{"compound": "RuCo2PtSi4", "space_group": "R-3m", "method": "WC", "remark": "doubtful: it includes the strain energy of another functional's geometry", "heat of formation [eV atom⁻¹]": -0.41}
{"compound": "HgZnSTe", "space_group": "R3m", "method": "GGA-PBEsol", "remark": "doubtful: it includes the strain energy of another functional's geometry", "heat of formation [eV atom⁻¹]": -0.27}
{"compound": "IrNi7Si8", "space_group": "Cm", "method": "GGA-PBE", "remark": "doubtful: it includes the strain energy of another functional's geometry", "heat of formation [eV atom⁻¹]": -0.49}
{"compound": "GeSiO4", "space_group": "P-3m1", "method": "SCAN", "remark": "doubtful: it includes the strain energy of another functional's geometry", "heat of formation [eV atom⁻¹]": -2.28}
{"compound": "YInN2", "space_group": "Cm", "method": "GGA-PBE", "remark": "doubtful: it includes the strain energy of another functional's geometry", "heat of formation [eV atom⁻¹]": -0.70}
{"compound": "BaSrHfSnO6", "space_group": "P4/n", "method": "LAK", "remark": "doubtful: it includes the strain energy of another functional's geometry", "heat of formation [eV atom⁻¹]": -3.17}
{"compound": "TmCo4C4", "space_group": "P42/n", "method": "GGA-PBE", "heat of formation [eV atom⁻¹]": 0.08}
{"compound": "Au3PS4", "space_group": "Pmn21", "method": "GGA-PBEsol", "heat of formation [eV atom⁻¹]": 0.00}
{"compound": "In4PAs3", "space_group": "I-42m", "method": "GGA-PBE", "heat of formation [eV atom⁻¹]": -0.24}
{"compound": "GeInSbS4", "space_group": "I-4m2", "method": "GGA-PBE", "heat of formation [eV atom⁻¹]": -0.23}
{"compound": "CuIn4", "space_group": "I4/mmm", "method": "r²SCAN", "remark": "doubtful: it includes the strain energy of another functional's geometry", "heat of formation [eV atom⁻¹]": 0.07}
{"compound": "PbNiSn", "space_group": "I41/acd", "method": "GGA-PBE", "heat of formation [eV atom⁻¹]": -0.03}
{"compound": "LaPt2Si2", "space_group": "P4/nmm", "method": "GGA-PBEsol", "remark": "doubtful: it includes the strain energy of another functional's geometry", "heat of formation [eV atom⁻¹]": -1.14}
{"compound": "indium monosulfide", "space_group": "P63/mmc", "method": "SCAN", "remark": "doubtful: it includes the strain energy of another functional's geometry", "heat of formation [eV atom⁻¹]": -0.69, "lab value": "InS (Pnnm): formation enthalpy -33 kcal/mol (298 K)"}
{"compound": "Co2HfO4", "space_group": "P41", "method": "PBE+U", "heat of formation [eV atom⁻¹]": -2.43}
{"compound": "Ta2NbP3", "space_group": "Ima2", "method": "r²SCAN+rVV10", "remark": "doubtful: it includes the strain energy of another functional's geometry", "heat of formation [eV atom⁻¹]": -0.46}